Calculated properties

HSEsol gives Rb2LaBr5 [Pnma] a magnetic moment of 0.00 μB per atom.
r2SCAN+rVV10 gives SrFe2OS2 [Pmmn] a magnetic moment of 0.00 μB per atom.